gaseous B(CF3)3, name: tris(trifluoromethyl)borane; ωB97M-V//ωB97X-D3(BJ) (remark: probably too low, as the hole spreads too widely); ionisation energy (vertical) 13.40 eV
reaction Ir(CH2CCH2)(CO)3* → Ir(CO)3* + CH2CCH2* on Si-terminated IrSi(011) (axes b < a < c); rev-vdW-DF2; stretched Ir-C bond length in the TS geometry (bond breaking) 3.47 angstrom; ν‡ (magnitude of the imaginary frequency, fixed slab) 129 cm-1; q_Bader(ads) at the TS -2.00 e; ΔE_ZPE‡ for the forward reaction -0.05 eV
RhCl(PF3)2 + B → Rh(PF3)2 + BCl reaction with all species adsorbed on Rh(111); rev-vdW-DF2; stretched Rh-Cl bond length in the TS geometry (bond breaking) 2.53 angstrom; forming Cl-B bond distance at the TS 2.50 angstrom; ν‡ (magnitude of the imaginary frequency, fixed slab) 41 cm-1; q_Bader(ads) at the TS 0.11 e; ΔE_ZPE‡ for the forward reaction 0.00 eV
gaseous TaF3; r²SCAN-D4//PBE0-D3(BJ); singlet–triplet gap, E(triplet) − E(singlet) 34.1 kJ/mol